Computed values

Compound	Symmetry	Functional	E<sub>form</sub> [eV atom⁻¹]	experiment
rhombohedral GaTe	R3m	HSE06+D3	-0.4	GaTe (C2/m): formation enthalpy -78.8 kJ/mol (298 K, calorimetry)
cubic Pd<sub>7</sub>Te	Fm-3m	PBEsol	-0.1	-